Calculated properties

| Crystal | Symmetry | Theory | Modulus of rigidity (G) [GPa] | Young's modulus E [GPa] |
|---|---|---|---|---|
| Th2C2As | #12 | r²SCAN | 56 | 144 |